Computed values

AM05 run on orthorhombic Zr2N2Te in Immm, no. 71, +2% biaxial strain in the (001) plane finished: median of the optical transition energies = 3.557 eV
r²SCAN run on Cs2LiRhF6 in Fm-3m, on the lattice of Rb2LiRhF6 finished: median of the optical transition energies = 12.94 eV
HSE06+BSE run on trigonal CsKGe2P2 in P3m1, no. 156 finished: median of the optical transition energies = 3.692 eV
LAK run on monoclinic Sr4Al2Ge2AsP in Pm, no. 6 finished: median of the optical transition energies = 2.722 eV
r²SCAN run on 4H-tin disulfide in P63mc, no. 186, +1% uniaxial strain along [11-20] finished: median of the optical transition energies = 5.939 eV
GGA-PBEsol run on tetragonal ordered Mg0.4Hg0.6Se in I-4m2, no. 119, on the lattice of Mg2Hg3S5 finished: median of the optical transition energies = 4.541 eV
mBJ run on filled beta-cristobalite-type CsTaN2 finished: median of the optical transition energies = 6.242 eV
TASK run on rhombohedral lanthanum aluminate in R-3c, no. 167 finished: median of the optical transition energies = 10.83 eV
r2SCAN+rVV10 run on ε-molybdenum trioxide, -0.5% biaxial strain in the (001) plane finished: median of the optical transition energies = 5.900 eV, E_strain = 0.499 meV per atom, average in-plane normal stress (+ tensile, − compressive) = -1.318 GPa
r²SCAN run on wolframite-type indium niobate, +1% uniaxial strain along [010] finished: median of the optical transition energies = 7.466 eV, E_strain = 0.581 meV per atom, σ (uniaxial, tension positive) = 1.596 GPa
r²SCAN run on tetragonal BaCu2GeS4 in I-42m, no. 121 finished: median of the optical transition energies = 5.565 eV
r²SCAN run on monoclinic copper aluminum diselenide in Cm, no. 8, on the lattice of CuAlS2 finished: median of the optical transition energies = 5.863 eV